A sheet of YFBr2 (Immm) (2 layers) was studied in HSEsol, where its valence band maximum below the vacuum level equals 8.31 eV.
Within PBEsol, a (100) slab of KNa2VO4 (around 14 Å in thickness, indices relative to the ordered structure's axes) is found to have a calculated E_g^dir of 3.438 eV.
Within r2SCAN, substitutional copper on the zinc site in orthorhombic zinc silicon nitride (Pna21) (1/8 substitution) is found to have a substitution energy of 2.25 eV.
Within HSE06, the (11-20) face of Y2PtTe (R3m) (d_slab = 10.3 Å) (remark: doubtful: it includes the strain energy of another functional's geometry) is found to have a surface formation energy of 1.00 J/m^2.
HgZn2Se2Te (P3m1) was studied in PBEsol (remark: without LO-TO splitting), where its highest Γ-point phonon frequency equals 222 1/cm.
Within HSE06, a (10-10) slab of MgLaPd2Ge2 (around 8 Å in thickness, indices relative to the ordered structure's axes) is found to have a calculated E_gap of 0.00 eV.
Within HSE12s, the (0001) face of gallium antimonide (GaSb) (R-3m) (d_slab = 14.2 Å) is found to have a calculated E_gap of 0.00 eV. Measurements on bulk GaSb (F-43m) find a band gap of 0.67 eV (direct).
Mn2Co3PtNi2 (Cmmm) was studied in AM05, where its calculated E_gap equals 0.00 eV.
Within PBEsol, the (110) face of BaCaZnAs2 (Cmc21) (d_slab = 8.4 Å) is found to have a surface formation energy of 0.89 J/m^2.
Sc6Si2C (Fm-3m) was studied in HSE06 (remark: doubtful: it includes the strain energy of another functional's geometry), where its E_f equals -0.58 eV/atom.
Within PBEsol, Hf3Ru2Ni (P4/mmm) is found to have a lattice constant a of 3.180 Å, a unit cell dimension c of 9.613 Å, a density of 13.60 g/cc, a mean NN distance of 2.755 Å and a mean Hf–neighbor distance (8 nearest neighbors) of 2.761 Å.
Substitutional nickel on the cobalt site in ThCoSb (F-43m) (1/8 substitution) was studied in r2SCAN, where its lattice constant a equals 6.505 Å, its ⟨d⟩ from the doped site to its 8 NNs equals 2.839 Å and its volume change per atom equals 0.212 %.
Within optB88-vdW, ZrWMo2S8 (P3m1) is found to have a mean density of states in a window of roughly ±0.4 eV centred on E_F of 0.142 states/eV per atom.
The (110) face of ZrInSn2 (P4/mmm) (d_slab = 8.2 Å) was studied in r2SCAN, where its surface formation energy equals 0.64 J/m^2.
Within r2SCAN, a neutral gallium antisite on the europium site in EuGa4 (I4/mmm) (25-atom simulation cell, Ga-rich chemical potentials) is found to have an energy of formation of 0.72 eV.
Within r2SCAN+D3(BJ)+SOC, a neutral Sr vacancy (10-fold site) in Sr2ZnAsBi (Cmc21) (30-atom cell, from the pure elements) (remark: doubtful: it includes the strain energy of another functional's geometry) is found to have an energy of formation of 3.94 eV.